{"formula": "monoclinic Y2GaAlN4", "sg": "C2/m", "xc": "PET-OMat-S+D3(BJ) (machine-learned potential)", "shear modulus (Hill average) [GPa]": 75.45, "Young's modulus (Hill average) [GPa]": 198.8, "Poisson's ratio (Hill average)": 0.318, "longitudinal speed of sound in a polycrystal [km/s]": 6.905, "transverse speed of sound in a polycrystal [km/s]": 3.569, "elastic Debye temperature [K]": 525.7}
{"formula": "tetragonal NbRu2Cu", "sg": "P4/mmm", "xc": "PET-OMat-S (machine-learned potential)", "shear modulus (Hill average) [GPa]": 102.3, "Young's modulus (Hill average) [GPa]": 265.2, "elastic constant C11 [GPa]": 311.8, "elastic constant C12 [GPa]": 137.9, "elastic constant C13 [GPa]": 190.0, "elastic constant C33 [GPa]": 294.8}